Compound & Space group & Case & Theory & Remark & Result \\
\hline
CoPt$_2$ & P-62m, No. 189 & point defect Cu$_{Pt}$ (12-fold site), 1/18 substitution & PBEsol & doubtful: the average over energy may be far from the value at the Fermi level itself, and can even change the other way & spin polarisation near the Fermi level -52.22 % \\
LiCeCu2P2 & - & (11-20) film, about 8 Å thick, with Lu for the outermost Ce & PBEsol & - & spin polarisation near the Fermi level 74.31 %; largest spin moment on one atom 0.653 μB \\
Pd$_2$NiAu & P4/mmm, No. 123 & point defect Hg$_{Au}$, 1/8 substitution & AM05 & doubtful: the average over energy may be far from the value at the Fermi level itself, and can even change the other way & spin polarisation near the Fermi level -50.50 % \\
(010)-oriented CoCu$_2$Al surface & C2/m, No. 12 & 5.4 Å thin film & PBEsol & doubtful & spin polarisation near the Fermi level -36.46 % \\
Fe6CoPt2Ni & P4mm & (110) surface, 5.8 Å film & HSE06 & doubtful & spin polarisation near the Fermi level -1.78 % \\
CsCl-type VRu & - & point defect Mn$_{V}$, Mn doping level: 25% & TM & - & spin polarisation near the Fermi level 24.88 %; net spin moment of the cell 4.658 μB; largest spin moment on one atom 3.286 μB \\
Heusler Co$_2$FeSi & - & point defect W$_{Fe}$, 1/8 substitution & r2SCAN & doubtful & spin polarisation near the Fermi level -5.59 % \\
(110)-oriented CoAg$_3$Zn$_4$ surface & P4/mmm, No. 123 & 8.0 Å thin film & HSE06 & doubtful & spin polarisation near the Fermi level -3.27 % \\
Ta2Co6B & Fm-3m & C substituting for B, 1 in 4 & r2SCAN+rVV10 & doubtful: the average over energy may be far from the value at the Fermi level itself, and can even change the other way & spin polarisation near the Fermi level -27.47 % \\
(110)-oriented Mn$_2$Zn$_5$ surface & C2/c, No. 15 & 8.6 Å thin film & HSE06 & not the ground state; doubtful & spin polarisation near the Fermi level -27.36 % \\
CoAgCu4 & P4mm & (110) surface, 7.3 Å film & HSE06 & doubtful & spin polarisation near the Fermi level -1.44 % \\
(11-20)-oriented NiCu$_5$ surface & P-3m1, No. 164 & 3.8 Å thin film & HSE06 & - & spin polarisation near the Fermi level -6.28 %; largest spin moment on one atom 0.897 μB \\